Calculated properties

When YCrTeO6 in P-31c is calculated with Boltzmann equation in r²SCAN, the mean width of the phonons, as a share of their frequency, in r2SCAN at 300 K is 0.8 %.